Calculated properties

1. cubic SrTiO3, selenium substitutional on oxygen: r2SCAN with HSE06 band edges (remark: the host's gap is unsure) (4+/2+) CTL above the VBM 1.34 eV, (4+/2+) CTL below the CBM 1.99 eV, (2+/0) CTL above the VBM 1.54 eV, (2+/0) CTL below the CBM 1.79 eV
2. Ge4SeS3 (space group P-1), hafnium substitutional on germanium, an ordered alloy, on the 2i site with 3 S neighbours at a mean 2.44 Å: DD-RSH-CAM (remark: spin-orbit coupling matters here, and is left out; a less sure level; less sure for a partly filled d or f shell) (2+/+) CTL above the VBM 0.85 eV, (2+/+) CTL below the CBM 0.72 eV, (+/0) CTL above the VBM 1.13 eV, (+/0) CTL below the CBM 0.44 eV
3. rhombohedral LaAlO3 (space group R-3c), lithium substitutional on lanthanum: DD-RSH-CAM (remark: r2SCAN misplaces the host's 4f levels; a charge may not be stable; the host's gap may be too wide) (0/-) CTL above the VBM 1.43 eV, (0/-) CTL below the CBM 4.99 eV, (-/2-) CTL above the VBM 1.58 eV, (-/2-) CTL below the CBM 4.83 eV
4. rock salt MgO, scandium substitutional on magnesium paired with a titanium substitutional on magnesium, in its lowest form at each charge: DFT-r2SCAN (remark: the pair may not be bound; not checked against measurements) (2+/+) CTL above the VBM 3.50 eV, pressure coefficient of the (+2/+1) charge transition level with respect to the valence band edge -6 meV/GPa, d[EC − ε(+2/+1)]/dP 67 meV/GPa
5. InGaZnO4 (space group P2/m), silicon substitutional on gallium paired with an indium monovacancy, with its cations ordered, on the In site with 6 O neighbours at a mean 2.19 Å, net spin 1 μB at charge +1 and 2 μB at charge 0, in a metastable form at charge +1 and 0: HISS (remark: the same atoms are lower as another defect; may be a broken-symmetry spin state; one charge is never the lowest (negative U); this method missed its lab check) (+/0) CTL above the VBM 0.38 eV, (+/0) CTL below the CBM 3.66 eV
6. monoclinic ZrO2, technetium substitutional on zirconium, net spin 0 μB at charge +3 and 1 μB at charge +2: HISS (remark: the host itself traps this carrier about as well; this method missed its lab check) (3+/2+) CTL above the VBM 0.75 eV, (3+/2+) CTL below the CBM 5.39 eV
7. HfZrO4 (space group Pc), lanthanum substitutional on zirconium paired with a strontium substitutional on hafnium, an ordered alloy, in its lowest form at each charge: DFT-r2SCAN (remark: not checked against measurements) (0/-) CTL above the VBM 0.17 eV, pressure coefficient of the (0/-1) charge transition level with respect to the valence band edge 2 meV/GPa, d[EC − ε(0/-1)]/dP 11 meV/GPa
8. rhombohedral BaTiO3, molybdenum substitutional on barium: DD-RSH-CAM (remark: less sure for a partly filled d or f shell; a charge may not be stable) (3+/2+) CTL above the VBM 2.95 eV, (3+/2+) CTL below the CBM 2.24 eV